Simulation summary

## Sc5SbS4 in No. 71
DFT (r2SCAN) results
density: 4.10 g/cm³
energy above competing phases: 81 meV/atom
cohesive energy: 5.30 eV/atom
states at Fermi level: 0.50 per eV per atom

## L10 TiHg
DFT-LDA results
density: 11.95 g/cm³
energy above competing phases: -15 meV/atom
states at Fermi level: 1.22 per eV per atom